{"formula": "AlN (wurtzite), Gd content 16.7% of cation sites", "case": "(0001) film, εxx = εyy = +2%, single SQS cell (Al40Gd8N48), lowest unconstrained switching pathway found, 48 f.u. switched", "xc": "r²SCAN+rVV10", "remark": "not checked against measurements", "switching barrier [meV per formula unit]": 59.6}
{"formula": "polar orthorhombic (Pca21) Hf0.5Zr0.5O2 with Te on 12.5% of the cation sites", "case": "stress-free, one quasi-random Hf14Zr14Te4O64 cell, lowest unconstrained path found for polarization reversal in 32 formula units", "xc": "DFT-PBEsol", "remark": "not checked against measurements", "switching barrier [meV per formula unit]": 54.4}
{"formula": "HfO2 with tantalum on 12.5% of its cation sites and charge-compensating vacancies on 3.12% of its cation sites, in the polar orthorhombic Pca2_1 phase", "case": "stress-free, single Hf27Ta4O64 special quasirandom structure, collective polarization reversal through the nonpolar tetragonal intermediate", "xc": "DFT-PBEsol", "remark": "not checked against measurements; the tetragonal structure is distorted", "switching barrier [meV per formula unit]": 70.3, "energy of the reversed state relative to the start, with the dopants left in place [meV per formula unit]": 3.3, "spontaneous polarization (half the charge switched along c) [μC/cm²]": 56.3}
{"formula": "Ga0.75Sc0.25N (wurtzite), B content 12.5% of cation sites", "case": "zero stress, single Ga30Sc12B6N48 SQS, homogeneous polarization switching via the nonpolar h-BN-like phase", "xc": "r²SCAN+rVV10", "remark": "not checked against measurements", "switching barrier [meV per formula unit]": 254.0, "energy of the reversed state relative to the start, with the dopants left in place [meV per formula unit]": 1.7}
{"formula": "Ca-doped polar orthorhombic HfO2 (Pca2₁) with Ca on 3.12% of cation sites and charge-compensating vacancies on 1.56% of O sites", "case": "ε = -1% (biaxial), (111) film, Hf31CaO63 SQS supercell, uniform P reversal, oxygen moving across the cation planes via a Pbcm structure", "xc": "DFT-r2SCAN", "remark": "not checked against measurements", "switching barrier [meV per formula unit]": 172.7, "energy of the reversed state relative to the start, with the dopants left in place [meV per formula unit]": 0.3, "spontaneous polarization (half the charge switched along c) [μC/cm²]": 66.7}
{"formula": "polar orthorhombic HfO2 (space group 29) with a cation-site Ce fraction of 6.25%", "case": "no applied stress, one quasirandom Hf30Ce2O64 supercell, single-domain homogeneous reversal, Pbcm-mediated, O crossing from one side of the cation planes to the other", "xc": "DFT (LDA)", "remark": "not checked against measurements", "switching barrier [meV per formula unit]": 159.0, "energy of the reversed state relative to the start, with the dopants left in place [meV per formula unit]": -0.1, "spontaneous polarization (half the charge switched along c) [μC/cm²]": 69.0}
{"formula": "AlN (wurtzite), Er content 16.7% of cation sites", "case": "fully relaxed, one Al40Er8N48 SQS, lowest unconstrained polarization switching pathway found for 48 f.u.", "xc": "r²SCAN+rVV10", "remark": "not checked against measurements", "switching barrier [meV per formula unit]": 67.9}
{"formula": "polar orthorhombic (Pca21) ZrO2 with Ce on 6.25% of the cation sites", "case": "(111) film at +3% biaxial strain, one quasi-random Zr30Ce2O64 cell, uniform polarization reversal through the tetragonal structure", "xc": "DFT (LDA)", "remark": "not checked against measurements; probably an upper bound; the tetragonal structure is distorted", "switching barrier [meV per formula unit]": 11.2}
{"formula": "wurtzite AlN with Zr on 12.5% of the cation sites and compensating vacancies on 4.17% of the cation sites", "case": "stress-free, one quasi-random Al40Zr6N48 cell, uniform polarization reversal through the layered hexagonal structure", "xc": "DFT-PBEsol", "remark": "not checked against measurements", "switching barrier [meV per formula unit]": 115.4, "energy of the reversed state relative to the start, with the dopants left in place [meV per formula unit]": 5.3, "spontaneous polarization (half the charge switched along c) [μC/cm²]": 115.6}
{"formula": "Gd-doped polar orthorhombic Hf0.5Zr0.5O2 (Pca2₁) with Gd on 6.25% of cation sites and charge-compensating vacancies on 1.56% of O sites", "case": "ε = -3% (biaxial), (111) film, Hf15Zr15Gd2O63 SQS supercell, uniform P reversal, oxygen moving across the cation planes via a Pbcm structure", "xc": "DFT-r2SCAN", "remark": "not checked against measurements", "switching barrier [meV per formula unit]": 122.8, "energy of the reversed state relative to the start, with the dopants left in place [meV per formula unit]": 12.0, "spontaneous polarization (half the charge switched along c) [μC/cm²]": 63.8}
{"formula": "polar orthorhombic (Pca21) HfO2 with Ce on 6.25% of the cation sites", "case": "(001) film at 0% biaxial strain, one quasi-random Hf30Ce2O64 cell, uniform polarization reversal with oxygen crossing the cation planes, through Pbcm", "xc": "DFT-r2SCAN", "remark": "not checked against measurements", "switching barrier [meV per formula unit]": 180.5, "energy of the reversed state relative to the start, with the dopants left in place [meV per formula unit]": -0.1, "spontaneous polarization (half the charge switched along c) [μC/cm²]": 70.8}
{"formula": "In-doped polar orthorhombic ZrO2 (Pca2₁) with In on 6.25% of cation sites and charge-compensating vacancies on 1.56% of O sites", "case": "stress-free, single Zr30In2O63 special quasirandom structure, collective polarization reversal through the nonpolar tetragonal intermediate", "xc": "r²SCAN+rVV10", "remark": "not checked against measurements", "switching barrier [meV per formula unit]": 30.0, "energy of the reversed state relative to the start, with the dopants left in place [meV per formula unit]": 0.7, "spontaneous polarization (half the charge switched along c) [μC/cm²]": 49.5}
{"formula": "polar orthorhombic ZrO2 (space group Pca2_1) with 12.5% of the cations replaced by Y and 6.25% by Mo", "case": "zero stress, single Zr26Y4Mo2O64 SQS cell, homogeneous polarization switching with polar and spacer layers interchanged", "xc": "DFT-PBEsol", "remark": "not checked against measurements", "switching barrier [meV per formula unit]": 18.2, "energy of the reversed state relative to the start, with the dopants left in place [meV per formula unit]": 4.8, "spontaneous polarization (half the charge switched along c) [μC/cm²]": 47.5}
{"formula": "polar orthorhombic (Pca21) ZrO2 with Al on 6.25% of the cation sites and compensating vacancies on 1.56% of the O sites", "case": "(001) film at +1% biaxial strain, one quasi-random Zr30Al2O63 cell, uniform polarization reversal with oxygen crossing the cation planes, through Pbcm", "xc": "DFT-r2SCAN", "remark": "not checked against measurements", "switching barrier [meV per formula unit]": 160.2, "energy of the reversed state relative to the start, with the dopants left in place [meV per formula unit]": 13.9, "spontaneous polarization (half the charge switched along c) [μC/cm²]": 76.5}
{"formula": "polar orthorhombic Hf0.5Zr0.5O2 (space group Pca2_1) with 6.25% of the cations replaced by Ga and 6.25% by Ta", "case": "fully relaxed, one Hf14Zr14Ga2Ta2O64 SQS, lowest unconstrained polarization switching pathway found for 32 f.u.", "xc": "HSE06 on r²SCAN+rVV10 geometries", "remark": "not checked against measurements", "switching barrier [meV per formula unit]": 23.5}
{"formula": "GaN (wurtzite), Y content 25% of cation sites", "case": "zero stress, single Ga36Y12N48 SQS, homogeneous polarization switching via the nonpolar h-BN-like phase", "xc": "HSE06 on r²SCAN+rVV10 geometries", "remark": "not checked against measurements", "switching barrier [meV per formula unit]": 313.3}
{"formula": "polar orthorhombic ZrO2 (space group Pca2_1) with 12.5% of the cations replaced by Gd and 12.5% by Ta", "case": "stress-free, single Zr24Gd4Ta4O64 special quasirandom structure, collective polarization reversal through the nonpolar tetragonal intermediate", "xc": "HSE06 on r²SCAN+rVV10 geometries", "remark": "not checked against measurements", "switching barrier [meV per formula unit]": 23.1}
{"formula": "Yb-doped polar orthorhombic ZrO2 (Pca2₁) with Yb on 6.25% of cation sites and charge-compensating vacancies on 1.56% of O sites", "case": "no applied stress, one quasirandom Zr30Yb2O63 supercell, single-domain homogeneous reversal, Pbcm-mediated, O crossing from one side of the cation planes to the other", "xc": "HSE06 on r²SCAN+rVV10 geometries", "remark": "not checked against measurements", "switching barrier [meV per formula unit]": 167.4}
{"formula": "polar orthorhombic (Pca21) ZrO2 with Y on 6.25% of the cation sites and F on 3.12% of the anion sites", "case": "stress-free, one quasi-random Zr30Y2O62F2 cell, uniform polarization reversal with oxygen crossing the cation planes, through Pbcm", "xc": "DFT-r2SCAN", "remark": "not checked against measurements", "switching barrier [meV per formula unit]": 137.9, "energy of the reversed state relative to the start, with the dopants left in place [meV per formula unit]": 0.0, "spontaneous polarization (half the charge switched along c) [μC/cm²]": 65.9}
{"formula": "polar orthorhombic HfO2 (space group 29) with a cation-site Te fraction of 3.12%", "case": "stress-free, single Hf31TeO64 special quasirandom structure, collective polarization reversal through the nonpolar tetragonal intermediate", "xc": "r²SCAN+rVV10", "remark": "not checked against measurements", "switching barrier [meV per formula unit]": 92.9, "energy of the reversed state relative to the start, with the dopants left in place [meV per formula unit]": 0.1, "spontaneous polarization (half the charge switched along c) [μC/cm²]": 51.8}
{"formula": "polar orthorhombic ZrO2 (space group Pca2_1) with 6.25% of the cations replaced by Y and 6.25% by Ta", "case": "fully relaxed, one Zr28Y2Ta2O64 SQS, lowest unconstrained polarization switching pathway found for 32 f.u.", "xc": "DFT (LDA)", "remark": "not checked against measurements", "switching barrier [meV per formula unit]": 28.5}
{"formula": "Y-doped polar orthorhombic Hf0.5Zr0.5O2 (Pca2₁) with Y on 6.25% of cation sites and charge-compensating vacancies on 1.56% of O sites", "case": "biaxially strained (-2%) (111) film, single Hf15Zr15Y2O63 SQS, coherent polarization reversal through the tetragonal structure", "xc": "DFT-PBEsol", "remark": "not checked against measurements", "switching barrier [meV per formula unit]": 41.2, "energy of the reversed state relative to the start, with the dopants left in place [meV per formula unit]": 18.3, "spontaneous polarization (half the charge switched along c) [μC/cm²]": 52.2}
{"formula": "AlN (wurtzite), Lu content 16.7% of cation sites", "case": "(0001) film, εxx = εyy = +2%, single SQS cell (Al40Lu8N48), lowest unconstrained switching pathway found, 48 f.u. switched", "xc": "HSE06 on r²SCAN+rVV10 geometries", "remark": "not checked against measurements", "switching barrier [meV per formula unit]": 63.8}
{"formula": "polar orthorhombic HfO2 (space group Pca2_1) with 3.12% of the cations replaced by Sc and 3.12% by Nb", "case": "stress-free, single Hf30ScNbO64 special quasirandom structure, collective polarization reversal through the nonpolar tetragonal intermediate", "xc": "DFT-PBEsol", "remark": "not checked against measurements", "switching barrier [meV per formula unit]": 75.2, "energy of the reversed state relative to the start, with the dopants left in place [meV per formula unit]": -0.2, "spontaneous polarization (half the charge switched along c) [μC/cm²]": 54.6}
{"formula": "polar orthorhombic (Pca21) HfO2 with Y on 12.5% of the cation sites and Nb on 12.5% of the cation sites", "case": "stress-free, one quasi-random Hf24Y4Nb4O64 cell, lowest unconstrained path found for polarization reversal in 32 formula units", "xc": "DFT-PBEsol", "remark": "not checked against measurements", "switching barrier [meV per formula unit]": 35.0}
{"formula": "Sc-doped polar orthorhombic Hf0.5Zr0.5O2 (Pca2₁) with Sc on 6.25% of cation sites and charge-compensating vacancies on 1.56% of O sites", "case": "ε = -2% (biaxial), (001) film, Hf15Zr15Sc2O63 SQS supercell, uniform P reversal, oxygen moving across the cation planes via a Pbcm structure", "xc": "DFT-PBEsol", "remark": "not checked against measurements", "switching barrier [meV per formula unit]": 130.9, "energy of the reversed state relative to the start, with the dopants left in place [meV per formula unit]": 2.2, "spontaneous polarization (half the charge switched along c) [μC/cm²]": 65.8}
{"formula": "wurtzite Al0.67Sc0.33N with Gd on 8.33% of the cation sites", "case": "stress-free, one quasi-random Al28Sc16Gd4N48 cell, uniform polarization reversal through the layered hexagonal structure", "xc": "r²SCAN+rVV10", "remark": "not checked against measurements", "switching barrier [meV per formula unit]": 106.2, "energy of the reversed state relative to the start, with the dopants left in place [meV per formula unit]": 5.1}
{"formula": "polar orthorhombic HfO2 (space group Pca2_1) with 3.12% of the cations replaced by In and 3.12% by Ta", "case": "zero stress, single Hf30InTaO64 SQS cell, homogeneous polarization switching with polar and spacer layers interchanged", "xc": "DFT-PBEsol", "remark": "not checked against measurements", "switching barrier [meV per formula unit]": 79.6, "energy of the reversed state relative to the start, with the dopants left in place [meV per formula unit]": -0.3, "spontaneous polarization (half the charge switched along c) [μC/cm²]": 54.2}
{"formula": "wurtzite Al0.67Sc0.33N with Ca on 12.5% of the cation sites and compensating vacancies on 4.17% of the N sites", "case": "zero stress, single Al26Sc16Ca6N46 SQS, homogeneous polarization switching via the nonpolar h-BN-like phase", "xc": "DFT-r2SCAN", "remark": "not checked against measurements", "switching barrier [meV per formula unit]": 53.0, "energy of the reversed state relative to the start, with the dopants left in place [meV per formula unit]": 12.7, "spontaneous polarization (half the charge switched along c) [μC/cm²]": 77.3}
{"formula": "polar orthorhombic (Pca21) ZrO2 with Ge on 6.25% of the cation sites", "case": "(111) film at +2% biaxial strain, one quasi-random Zr30Ge2O64 cell, uniform polarization reversal with the polar and spacer layers swapping roles", "xc": "HSE06 on r²SCAN+rVV10 geometries", "remark": "not checked against measurements; the polar phase is strongly distorted", "switching barrier [meV per formula unit]": 6.4}
{"formula": "Al0.67Sc0.33N (wurtzite), Lu content 8.33% of cation sites", "case": "zero stress, single Al28Sc16Lu4N48 SQS, homogeneous polarization switching via the nonpolar h-BN-like phase", "xc": "DFT (LDA)", "remark": "not checked against measurements", "switching barrier [meV per formula unit]": 38.5, "energy of the reversed state relative to the start, with the dopants left in place [meV per formula unit]": 3.1, "spontaneous polarization (half the charge switched along c) [μC/cm²]": 98.2}
{"formula": "polar orthorhombic (Pca21) HfO2 with Cd on 6.25% of the cation sites and compensating vacancies on 3.12% of the O sites", "case": "stress-free, one quasi-random Hf30Cd2O62 cell, uniform polarization reversal with oxygen crossing the cation planes, through Pbcm", "xc": "DFT-PBEsol", "remark": "not checked against measurements", "switching barrier [meV per formula unit]": 155.4, "energy of the reversed state relative to the start, with the dopants left in place [meV per formula unit]": 0.1, "spontaneous polarization (half the charge switched along c) [μC/cm²]": 63.5}